First-principles data

With r²SCAN, we obtain for rhombohedral Sc2B2AlN5 (R3m, #160) a ρ of 4.148 g/cm³, an average distance from each atom to its closest neighbor of 1.981 Å, an a of 2.887 Å, a cell parameter along the c axis of 34.70 Å and a mean distance between the boron site and the 6 closest atoms of 1.926 Å.